Compound & Symmetry & Case & Theory & Remark & Result & experiment \\
\hline
SbAlCl₆ & C2/m & - & AK13 & - & mean electronic relative permittivity 2.428; long-wavelength refractive index (mean over directions) 1.558 & - \\
Cs₂CAs₂ & I4/mmm & - & GGA-PBEsol & - & mean electronic relative permittivity 3.337; onset of strong absorption (10 per μm) 1.778 eV; reflectance at 589 nm 25.12 %; refractive index at 589 nm 2.833; extinction coefficient at 589 nm 0.664; refractive index at 193 nm 1.176 & - \\
LiGeBiS₃ & P3m1 & - & GGA-PBEsol & doubtful & mean electronic relative permittivity 13.62; long-wavelength refractive index (mean over directions) 3.690 & - \\
BAl3P2As2 & Cmm2 & - & GGA-PBEsol & doubtful & mean electronic relative permittivity 10.34; long-wavelength refractive index (mean over directions) 3.215 & - \\
ordered GaP₀.₄As₀.₄Sb₀.₂ & C2 & - & GGA-PBEsol & doubtful & mean electronic relative permittivity 13.85; long-wavelength refractive index (mean over directions) 3.722 & - \\
Ba₂AgSbO₆ & I4/m & - & GGA-PBEsol & doubtful & mean electronic relative permittivity 8.279; long-wavelength refractive index (mean over directions) 2.877 & - \\
scandium orthoniobate (ScNbO₄) & Cmmm & -0.8% uniaxial strain along [100] & HLE16 & - & mean electronic relative permittivity 5.669; long-wavelength refractive index (mean over directions) 2.381 & - \\
Ga2PAs & Cm & +2% biaxial strain in the (010) plane & r²SCAN & doubtful & mean electronic relative permittivity 10.72; long-wavelength refractive index (mean over directions) 3.274 & - \\
GaB₃N₂As₂ & Pmm2 & - & EV93 & doubtful & mean electronic relative permittivity 13.88; long-wavelength refractive index (mean over directions) 3.725 & - \\
CaGeTe₂ & P4/mmm & - & GGA-PBEsol & doubtful & mean electronic relative permittivity 25.73; long-wavelength refractive index (mean over directions) 5.073 & - \\
ordered HgIn₀.₅Al₀.₅Cl₂ & Cm & - & GGA-PBEsol & doubtful & mean electronic relative permittivity 6.468; long-wavelength refractive index (mean over directions) 2.543 & - \\
AgCuAlInSe4 & I-4 & - & HLE16 & doubtful & mean electronic relative permittivity 5.962; long-wavelength refractive index (mean over directions) 2.442 & - \\
ordered Mg₀.₂₅Zn₀.₇₅O & Pm & -0.75% uniaxial strain along [001] & GGA-PBEsol & doubtful & mean electronic relative permittivity 4.411; long-wavelength refractive index (mean over directions) 2.100 & - \\
delafossite copper indium oxide & - & - & GGA-PBEsol & doubtful & mean electronic relative permittivity 5.521; long-wavelength refractive index (mean over directions) 2.350 & - \\
ordered Cd₀.₇₅Zn₀.₂₅Te & P4̄3m & - & GGA-PBEsol & doubtful & mean electronic relative permittivity 9.554; long-wavelength refractive index (mean over directions) 3.091 & - \\
RbMg4Bi3 & P4/mmm & - & r²SCAN+D4 & doubtful & mean electronic relative permittivity 9.331; long-wavelength refractive index (mean over directions) 3.055 & - \\
ScYSe₃ & P2₁/m & - & GGA-PBEsol & doubtful & mean electronic relative permittivity 8.610; long-wavelength refractive index (mean over directions) 2.934 & - \\
CaHgPH & P6₃mc & - & AK13 & - & mean electronic relative permittivity 8.569; long-wavelength refractive index (mean over directions) 2.927 & - \\
Sb₄N₆O & Pnnm & - & GGA-PBEsol & doubtful & mean electronic relative permittivity 5.044; long-wavelength refractive index (mean over directions) 2.246 & - \\
PbZn₃Se₂Te₂ & Pmm2 & - & GGA-PBEsol & doubtful & mean electronic relative permittivity 9.284; long-wavelength refractive index (mean over directions) 3.047 & - \\
NaCaIrH6 & P42/mmc & - & GGA-PBEsol & - & mean electronic relative permittivity 4.072; long-wavelength refractive index (mean over directions) 2.018; birefringence (extraordinary less ordinary index) 0.001 & - \\
B1 rubidium fluoride & - & - & GGA-PBEsol & - & mean electronic relative permittivity 2.144; long-wavelength refractive index (mean over directions) 1.464; birefringence (extraordinary less ordinary index) 0.000 & electronic permittivity 1.9 (NaCl type, infrared reflectivity oscillator fit), refractive index 1.346 (at 10000 nm) \\
Rb₂SnClBr₅ & I4mm & - & GGA-PBEsol & doubtful & mean electronic relative permittivity 3.513; long-wavelength refractive index (mean over directions) 1.874 & - \\
NaGeP & P6₃mc & - & HLE16 & - & mean electronic relative permittivity 7.792; long-wavelength refractive index (mean over directions) 2.792 & - \\
KLiZnTe₂ & I4̄m2 & - & EV93 & - & mean electronic relative permittivity 5.708; long-wavelength refractive index (mean over directions) 2.389 & - \\
CdZnSnO₄ & Pmma & - & GGA-PBEsol & doubtful & mean electronic relative permittivity 5.518; long-wavelength refractive index (mean over directions) 2.349 & - \\
Hf₅SnN₈ & F4̄3m & - & GGA-PBEsol & doubtful & mean electronic relative permittivity 9.114; long-wavelength refractive index (mean over directions) 3.019 & - \\
KSnBi & P6₃mc & - & GGA-PBEsol & doubtful & mean electronic relative permittivity 16.74; long-wavelength refractive index (mean over directions) 4.091 & - \\
ordered In₀.₅Al₀.₅P₀.₅As₀.₅ & Pmm2 & - & GGA-PBEsol & doubtful & mean electronic relative permittivity 10.65; long-wavelength refractive index (mean over directions) 3.264 & - \\
Li2Lu2Pd2PbSi & R3m & - & GGA-PBEsol & doubtful & mean electronic relative permittivity 23.15; long-wavelength refractive index (mean over directions) 4.812 & - \\
CsAu & Pm-3m & at 4 GPa & GGA-PBEsol & doubtful & mean electronic relative permittivity 8.142; long-wavelength refractive index (mean over directions) 2.853 & - \\
Ca₂TeF₂ & P3̄m1 & - & LDA & doubtful & mean electronic relative permittivity 4.450; long-wavelength refractive index (mean over directions) 2.110 & - \\